DFT (PBEsol) run on MgCu2-type YbPt2 (remark: doubtful: two programs disagree under PBEsol) finished: density of states within about 0.2 eV of the Fermi level = 0.757 states/eV per atom
MACE-MPA-0+D3(BJ) (machine-learned potential) run on trigonal SrMnSO6 (P312, No. 149) finished: volume = 12.0 Å³ per atom
MACE-MPA-0 (machine-learned potential) run on Ti2IrGe2 (P4/mbm) finished: lowest optical phonon at the zone centre (negative if imaginary) = 48.01 cm⁻¹
r2SCAN+rVV10 run on 1T-vanadium ditelluride, -1.5% biaxial strain in the (0001) plane finished: magnetic moment = 0.45 μB per atom
TPSS run on rhombohedral GaAl4P4Bi (R3m, No. 160) finished: density of states within about 0.2 eV of the Fermi level = 0.089 states/eV per atom
r2SCAN meta-GGA run on tetragonal Mn3Co4Ga (P4/mmm, No. 123) finished: density of states within about 0.2 eV of the Fermi level = 0.583 states/eV per atom, spin polarisation near the Fermi level = 86.00 %, largest spin moment on one atom = 2.983 μB
PET-OMat-S+D3(BJ) (machine-learned potential) run on orthorhombic BaBF5 (Pmn21, No. 31) finished: volume = 14.0 Å³ per atom
PET-OMAD-S (machine-learned potential) run on Cu3Au-type Pt3Sn, +2% uniaxial strain along [111] finished: energy relative to the unstrained cell = 3.741 meV/atom, uniaxial stress, positive in tension = 3.658 GPa